Calculated properties

| Formula | Space group | Case | Method | Remark | Theoretical band gap [eV] | observed |
|---|---|---|---|---|---|---|
| CsGdS2 | R-3m | - | PBEsol | - | 1.73 | - |
| NbS2H | - | isolated sheet | HSE03 | - | 3.06 | - |
| TiZrTe4 | P2/m | - | HSE06+D3(BJ) | - | 0.00 | - |
| RuHfSi | P-6m2 | - | HSE06 | - | 0.00 | - |
| Cr2MoTaC2 | Pm | - | HSE06 | - | 0.00 | - |
| PdNiB | P4/nbm | 2 + 2 superlattice | rev-vdW-DF2 | - | 0.00 | - |
| Pt3Al3Co2Rh4 | Cmmm | 2 + 2 superlattice | PBEsol+DMFT | - | 0.00 | - |
| Li2SiS3 | Cc | - | LDA | - | 3.05 | - |
| AgKRbP | Ama2 | - | r²SCAN | - | 1.48 | - |
| ZnMnSr2O2S2 | P3m1 | - | rSCAN | - | 1.52 | - |
| NiAs-type MgTe | P63/mmc | - | PBEsol | - | 0.82 | MgTe (phase not stated): band gap 3.6 eV |
| RuCo3Ta2 | R-3m | - | PBEsol | - | 0.00 | - |
| InCdZn2Ca2Ba | R3m | 1 + 1 superlattice | HSEsol | - | 0.00 | - |
| Ni2MgSrSi2 | P-3m1 | - | HSE06 | - | 0.00 | - |
| Ga7MgSr2 | P-4m2 | - | mBEEF | - | 0.00 | - |
| MnCoN2 | P-4m2 | 1 + 1 superlattice | PBEsol | - | 0.00 | - |
| AgPdRhZr | Pmmm | - | LDA | - | 0.00 | - |
| HfZrW2Si2 | Fmm2 | - | HSE06 | - | 0.00 | - |
| HgCu2SbSe2S2 | Fmm2 | 1 + 1 superlattice | r²SCAN | - | 0.00 | - |
| TiBrClI2 | Cmmm | 1 + 1 superlattice | HSE06+D3 | - | 1.41 | - |
| InGaBiAs | Pmm2 | 3 + 3 superlattice | PBEsol | - | 0.00 | - |
| LaOH | F-43m | - | SOGGA11 | - | 4.04 | - |
| Hg4Zn2TeSSe4 | Cm | 1 + 1 superlattice | PBEsol | - | 0.00 | - |
| YGe3 | Cmcm | - | MS2 | - | 0.00 | - |
| Ag2In | Cmcm | - | WC | - | 0.00 | - |
| SnZnGePAs | P1 | - | r²SCAN | - | 0.23 | - |
| LiIr2Sn2 | Pmmn | - | MN15-L | - | 0.00 | - |
| HfTiV6 | P4mm | 1 + 1 superlattice | HISS | doubtful: it relaxed to a cell whose proportions differ from the given one's by over 8% | 0.00 | - |
| MoCrP2 | P-3m1 | 1 + 1 superlattice | HSE06 | - | 0.00 | - |
| In4NiCuAg2 | P-6m2 | 2 + 2 superlattice | SOGGA | - | 0.00 | - |
| Ta2LuYS8 | P2/m | 1 + 1 superlattice | LDA (VWN) | - | 0.17 | - |
| Sb2SSe2 | - | isolated sheet, two layers, parallel, Se over S | HSE06+D3 | - | 0.70 | - |